Compound; System; Method; Remark; Quadrupole coupling C_Q of ¹⁷O [MHz]
amorphous InGaZnO4; "O atom (bonded to 3 In and 1 Ga; 3.85 Å from the defect) at an O vacancy (charge +2; the missing O was bonded to 1 In and 3 Zn; nearest metals Zn at 2.0 Å, Zn at 2.1 Å, In at 2.3 Å, Zn at 2.6 Å and In at 3.2 Å)"; LAK on r²SCAN geometries; "such values missed their lab check; a learned potential made the glass"; 2.25